r2SCAN+rVV10 shifted to the HSE06 gap predicts that RbAuGeS3 [C2/m] has a calculated E_onset − Eg of 0.38 eV, an optical absorption edge at 10 μm⁻¹ (direct transitions only) of 3.64 eV, an α_dir(589 nm) of 0.00 per μm and a maximum theoretical PV efficiency for a 0.5-micrometer-thick absorber (direct absorption only) of 5.4 %. r2SCAN predicts that Sr5Al5Ge [No. 187] has a (ρλ)_max (worst transport axis) of 40.8 ×10⁻¹⁶ Ω m². HSE06 gives K3TmF6 [No. 14] (remark: 4f levels left out) a calculated lowest direct bandgap of 8.86 eV. r2SCAN predicts that YPd5Ga [No. 123] has a mean Bader effective charge QB of Y of 1.74 e, a mean Bader effective charge QB of Pd of -0.47 e and a mean Bader effective charge QB of Ga of 0.63 e. r2SCAN gives rocksaline MgMoN2 a magnitude of the Mo quadrupole coupling constant of 2.38 MHz, a highest ν_NQR(Mo) of 0.713 MHz, an electric field gradient Vzz at N of -1.90 ×10²¹ V/m², an asymmetry parameter η of the N EFG tensor of 0.00, a magnitude of the N quadrupole coupling constant of 0.937 MHz and a highest ν_NQR(N) of 0.703 MHz. r2SCAN+rVV10 predicts that Rb3SmCl6 [No. 14] has a density-of-states mass of conduction electrons of 6.4 mₑ, a 300 K effective density of conduction-band states NC of 4.1e+20 cm^-3, a CB1–CB2 separation of 0.00 eV, a mh* of 12 mₑ, a density of states effective mass of holes of 14 mₑ and an effective density of states for holes at T = 300 K of 1.4e+21 cm^-3. r2SCAN gives TiNbPd2 [No. 123] a Drude plasma frequency of 5.17 eV, an rms Fermi velocity ⟨v_F²⟩^(1/2) of 4.40 ×10⁵ m/s, a ρ·λ of 8.74 ×10⁻¹⁶ Ω m², a minimum plasma frequency of 4.19 eV, a maximum plasma energy ħω_p of 5.60 eV and a product of bulk resistivity and mean free path (ρ0λ) along the optimal axis of 7.51 ×10⁻¹⁶ Ω m². r2SCAN+rVV10 predicts that TiTeSe [No. 12] has a DOS(EF) of 0.26 per eV per atom. r2SCAN+rVV10 gives In2HfBr5Cl [No. 107] a me* of 1.40 mₑ. r2SCAN predicts that Y4Pd2Zn [R-3m] has a (ρλ)_max (worst transport axis) of 19.6 ×10⁻¹⁶ Ω m². r2SCAN gives Ca4Ni2CuC5 [No. 12] a calculated energy gap of 0.00 eV. r2SCAN+rVV10 gives K3LiPu2S6 [No. 12] a Js of 0.31 T. r2SCAN+rVV10 gives C20H14CuN10O14S4 [No. 2] an elastic stiffness constant C11 of 20.8 GPa, an elastic stiffness constant C12 of 6.8 GPa, an elastic stiffness constant C13 of 14.5 GPa, an elastic stiffness constant C22 of 30.0 GPa, an elastic stiffness constant C23 of 8.0 GPa and an elastic stiffness constant C33 of 21.0 GPa. r2SCAN predicts that ZrFe6P4 [P-6m2] has a formation energy from the elements of -0.53 eV/atom. r2SCAN gives Hf5AlPb2 [No. 140] a first-neighbor distance r(Al–Al) of 2.78 Å, a first-neighbor distance r(Hf–Hf) of 2.78 Å, a nearest-neighbour bond length d(Hf–Al) of 2.87 Å and a nearest-neighbour bond length d(Hf–Pb) of 2.94 Å. r2SCAN predicts that BaSrSi4 [Pnma] has an energy spacing of the two uppermost valence bands of 0.02 eV.